First-principles data

formula, symmetry, case, method, remark, result
Sc3TiFe8, R3m, -, SOGGA, doubtful, density of states within about 0.4 eV of the Fermi level 0.815 states/eV per atom; spin polarisation near the Fermi level 5.03 %; largest spin moment on one atom 1.911 μB
TiRh6Al5(0 1 0) slab, "Cmmm, #65", 12.6 Å thick, mBEEF, -, work function 5.07 eV
BaAgBi(1 0 0) slab, "P4/nmm, #129", 10.0 Å thick, r2SCAN, -, mean distance to the nearest neighbour 3.064 Å; distance between the film's outermost nuclei 7.602 Å; shortest distance between two atoms 2.871 Å
AlGa3N2PSb, "Imm2, #44", -, HSE06, doubtful: it includes the strain energy of another functional's geometry, energy of formation -0.14 eV per atom
PtSi, -, "(101) film, about 8 Å thick, with Ni for the outermost Pt", HSE06, doubtful, calculated smallest direct gap 0.385 eV
BaIr2BAs, I4mm, "(100) surface, 7.9 Å film", PBEsol, -, surface energy 1.36 J/m²
FeNiTe, "P-3m1, #164", "2D sheet, 2L", HSEsol, doubtful: this k-mesh is coarse for a metal, work function 4.57 eV
Ca2CdSb2(1 0 0) slab, "Pnma, #62", 10.7 Å thick, r²SCAN+rVV10, -, electron affinity 2.24 eV
Hf4SnS10, C2/m, "sheet, 1 layer", rev-vdW-DF2, -, electron affinity 5.64 eV
AgAlSTe, "Cc, #9", -, r2SCAN, -, energy of formation -0.65 eV per atom
La2Rh4AgSb3, "P-4m2, #115", "Y incorporated on the La sublattice (Y_La), 1 in every 8 substituted", HSE06, -, density of states within about 0.4 eV of the Fermi level 0.404 states/eV per atom
Al2Se3, "P3m1, #156", -, rVV10, -, hole mass (harmonic mean over directions) 0.614 m_e
W2MoVTe8, "P3m1, #156", "neutral missing Te atom (Va_Te) (site 2 of 8), 36-site supercell, all Δμ = 0 relative to the elemental phases", PET-OMat-S (machine-learned potential), doubtful: it includes the strain energy of another functional's geometry, defect formation energy 0.79 eV
RuIr3O8, "R-3, #148", "neutral missing Ir atom (v_Ir), periodic cell with 24 atoms", vdW-DF2, -, density of states within about 0.4 eV of the Fermi level 0.572 states/eV per atom
Fe2Co3Ga, "C2/m, #12", -, r2SCAN, -, energy of formation -0.16 eV per atom
Mo4AgCuAl10, "Pmmm, #47", "neutral Cu-on-Mo antisite defect (Cu_Mo) (site 2 of 3), 32-site supercell, all Δμ = 0 relative to the elemental phases", PBEsol, -, defect formation energy 0.76 eV
RuCo4Ni2, I4mm, "neutral Ru vacancy, 35-atom cell", r2SCAN, -, mean outward shift of the defect site's first shell of neighbours -0.073 Å; largest shift of a host atom 0.238 Å
VBiO3(1 0 0) slab, "Pnma, #62", 11.2 Å thick, r²SCAN+rVV10, -, largest spin moment on one atom 1.643 μB
CaLa2As2, P4/mbm, -, PET-OMat-S (machine-learned potential), -, shear modulus (Hill average) 34.27 GPa; Young's modulus (Hill average) 84.49 GPa; elastic constant C11 96.36 GPa; elastic constant C12 29.45 GPa; elastic constant C13 30.44 GPa; elastic constant C33 100.7 GPa
Ta2IrAl3, "P63/mmc, #194", -, r2SCAN, -, calculated band gap 0.00 eV
ordered Mg0.8Zn0.2Rh(1 1 0) slab, "P4/mmm, #123", 6.5 Å thick, PET-OMAD-S (machine-learned potential), -, surface energy 1.72 J/m²
W2Ru2CuNi3, "Fmmm, #69", -, HSE06, -, density of states within about 0.4 eV of the Fermi level 0.521 states/eV per atom; shear modulus (Hill average) 115.2 GPa; Young's modulus (Hill average) 303.6 GPa; energy of mixing from WRuNi2 and WRuCu2 in the P4/mmm structure 14.55 meV/atom; Poisson's ratio (Hill average) 0.318; longitudinal speed of sound in a polycrystal 5.680 km/s
Pb2SnSe3(0 1 0) slab, "Cmmm, #65", 9.1 Å thick, r²SCAN+rVV10, -, ionization potential 4.21 eV
CoPt3(1 1 1) slab, "Pm-3m, #221", 6.6 Å thick, optB86b-vdW, -, density of states within about 0.2 eV of the Fermi level 1.602 states/eV per atom; spin polarisation near the Fermi level -50.91 %; largest spin moment on one atom 2.043 μB